Q: What does DFT-r2SCAN give for ZrGe2 (space group Cmcm, #63)?
A: The phonon energy below which half of the resistivity at 77 K lies is 18 meV.

Q: What does DFT-r2SCAN give for Ti2AlC (space group R3m, #160)?
A: The phonon energy below which half of the resistivity at 77 K lies is 26 meV.

Task: estimate the PBEsol+SOC result for LaIr2GeSi (space group I4mm, #107).
Answer: phonon energy below which half of the resistivity at 77 K lies 13 meV

Q: What does PBEsol+SOC give for Mg4AuIn2 (space group I4/mmm, #139)?
A: The phonon energy below which half of the resistivity at 77 K lies is 9.3 meV.

Task: estimate the DFT-r2SCAN result for Sc4Rh7Ge6 (space group Im-3m, #229).
Answer: phonon energy below which half of the resistivity at 77 K lies 17 meV

Q: What does PBEsol+SOC give for HfCuSiAs (space group P4/nmm, #129)?
A: The phonon energy below which half of the resistivity at 77 K lies is 15 meV.

Q: What does DFT-r2SCAN give for BaPtSb (space group P-6m2, #187)?
A: The phonon energy below which half of the resistivity at 77 K lies is 6.3 meV.

Q: What does DFT-r2SCAN give for LaNi2Ga5 (space group Immm, #71)?
A: The phonon energy below which half of the resistivity at 77 K lies is 12 meV.

Q: What does DFT-r2SCAN give for BaAuAl2 (space group Cmcm, #63)?
A: The phonon energy below which half of the resistivity at 77 K lies is 10 meV.

Q: What does DFT-r2SCAN give for LaGe5 (space group Immm, #71)?
A: The phonon energy below which half of the resistivity at 77 K lies is 8.3 meV.

Q: What does PBEsol+SOC give for SrAu4Cd2 (space group I4/mmm)?
A: The phonon energy below which half of the resistivity at 77 K lies is 7.1 meV.

Task: estimate the DFT-r2SCAN result for YAuAl3 (space group I4mm, #107).
Answer: phonon energy below which half of the resistivity at 77 K lies 10 meV